Relaxed structures from a DFT study of the reaction Si2H6* → SiH3SiH2* + H* on Si-terminated TaSi2(10-12) precovered with 6.5 I per nm²

They can include metastable forms and reference structures, such as a clean host or a free molecule. Learned potentials proposed many of the starting structures, and made any amorphous part.

A slab (I10Si60Ta27), relaxed in rev-vdW-DF2 with the first 45 atoms held:
97
Lattice="14.3049 0 0 -4.6427 10.6756 0 0 0 25" pbc="T T F"
Si 10.787 1.638 6
Si 6.519 2.264 6.038
Si -0.298 5.197 6
Si 9.74 5.822 6.038
Si 2.923 8.755 6
Si -1.344 9.381 6.038
Si 13.721 0.529 6.488
Si 2.636 4.087 6.488
Si 5.857 7.646 6.488
Ta 8.317 0.564 6.88
Si 4.068 1.101 6.86
Ta 11.538 4.123 6.88
Si 7.289 4.66 6.86
Ta 0.454 7.681 6.88
Si 10.509 8.218 6.86
Ta 0.257 3.004 7.31
Ta 3.478 6.563 7.31
Ta 6.698 10.121 7.31
Ta 1.67 0.107 7.74
Ta 4.891 3.665 7.74
Ta 8.112 7.224 7.74
Si 9.069 3.049 7.759
Si -2.015 6.607 7.759
Si 1.205 10.166 7.759
Si 12.182 1.921 8.132
Si 1.098 5.48 8.132
Si 4.319 9.038 8.132
Si 6.761 2.045 8.581
Si 2.493 2.671 8.62
Si 9.981 5.604 8.581
Si 5.714 6.229 8.62
Si -1.103 9.162 8.581
Si 8.935 9.788 8.62
Si 9.695 0.936 9.069
Si -1.389 4.494 9.069
Si 1.831 8.053 9.069
Si 0.042 1.508 9.442
Si 3.263 5.067 9.442
Si 6.483 8.625 9.442
Ta 4.291 0.971 9.461
Ta 7.512 4.53 9.461
Ta 10.733 8.088 9.461
Ta 10.536 3.411 9.891
Ta -0.548 6.97 9.891
Ta 2.672 10.528 9.891
Ta 11.953 0.531 10.312
Si 5.053 3.43 10.321
Ta 0.874 4.087 10.334
Si 8.287 7.027 10.314
Ta 4.093 7.648 10.295
Si -2.802 10.583 10.349
Si 8.168 2.309 10.691
Si 11.359 5.885 10.652
Si 0.326 9.431 10.721
Si 1.725 6.705 11.122
Si 4.908 10.218 11.146
Si 5.921 6.018 11.216
Si 9.139 9.583 11.25
Si 2.647 2.442 11.294
Si 12.782 3.079 11.258
Si 8.87 4.953 11.697
Si 5.704 1.334 11.78
Si -2.158 8.453 11.782
Ta 3.548 5.024 11.946
Ta 0.252 1.381 11.977
Si -0.853 5.455 12.032
Ta 6.71 8.57 11.963
Si 10.32 1.89 12.106
Si 2.555 9.03 12.134
Ta 3.413 0.19 12.429
Ta 6.586 3.811 12.373
Ta 9.769 7.371 12.428
Ta 11.084 4.428 12.768
Ta 7.974 0.899 12.873
Si 4.409 7.543 12.896
Ta 0.151 7.9 12.858
Si 12.142 0.431 12.979
Si 1.233 4.92 12.955
Si 4.247 2.833 13.088
Si 7.426 6.397 13.112
Si -3.616 9.936 13.151
Si 8.921 3.274 13.608
Si -2.289 6.652 13.553
Si 5.221 9.89 13.733
Si 1.156 10.177 13.762
Si 2.393 6.782 13.974
Si 12.12 2.553 14.175
I 0.547 2.858 14.5
I 6.546 5.092 15.11
I 9.592 8.696 15.129
I 3.732 1.412 15.178
I -0.956 7.443 15.54
I 8.239 1.747 15.648
I 5.7 9.08 16.106
I 2.775 5.79 16.273
I 1.698 9.599 16.3
I 11.98 2.092 16.68
